Within r2SCAN, the (010) surface of Au2NbSbO6 [C2/m] is found to have a specific surface energy of 0.8 J/m². Within r2SCAN+U, Cu2FeAlO4 [#164] (remark: with a gain too small to trust) is found to have a spin-spiral rotation angle per unit length of 284 ° per nm, a spin-spiral period length 2π/q of 13 Å and a spin-spiral turn angle between the closest neighbors that turn, measured from collinear alignment of 83 degrees. Within r2SCAN, Ca4SnO5 [#14] is found to have a formation enthalpy of -2.8 eV atom⁻¹. LiMnSb [P4/nmm] was studied in r2SCANh, where its formation enthalpy equals -0.6 eV atom⁻¹. Ca5Fe6O14 [#8] was studied in r2SCAN, where its net magnetization after relaxing the spin orientations equals 0.00 T and its net moment per magnetic atom from an unconstrained noncollinear calculation equals 0.00 Bohr magnetons. Within r2SCAN+rVV10, the (010) surface of CdSbAs [I212121] is found to have a specific surface energy of 0.6 J/m². Within r2SCAN, Zn3Ti2N4 [#139] is found to have a magnetic moment per atom of 0.0 μ_B/atom. Within r2SCAN+rVV10, ZnGaSe2 [Pm] is found to have a crystallographic density D_x of 5.15 g/cm3, an energy above the convex hull of competing phases of 24 meV atom⁻¹ and an atomisation energy per atom of 3.26 eV atom⁻¹. Within r2SCAN, ScTi2CN2 [Immm] is found to have a formation enthalpy of -1.7 eV atom⁻¹. YZn3GaBi4 [Pm] was studied in r2SCAN+rVV10, where its formation enthalpy equals -0.2 eV atom⁻¹. MgWMo2Se6 [#2] was studied in r2SCAN+rVV10, where its magnetic moment per atom equals 0.0 μ_B/atom. Within r2SCAN+rVV10, CuCoSe2 [#122] is found to have a crystallographic density D_x of 5.83 g/cm3, an atomisation energy per atom of 3.85 eV atom⁻¹ and a DOS(E_F) of 0.633 per eV per atom. YCuO3 [#62] was studied in SCAN, where its mean atomic volume equals 11 Å³ per atom. Within G0W0 with the Bethe-Salpeter equation (from r2SCAN), TlBaF5 [#31] is found to have a calculated optical bandgap at the G0W0/BSE level of 4.72 eV, a lowest G₀W₀-BSE excitation energy at Q = 0 of 4.72 eV and a calculated excitonic binding energy entering the optical bandgap of 0.79 eV. LaScN2 [#12] was studied in r2SCAN, where its mean atomic volume equals 15 Å³ per atom. Within r2SCAN, CuAl2Sn2P5 [C2] is found to have a mean atomic volume of 22 Å³ per atom.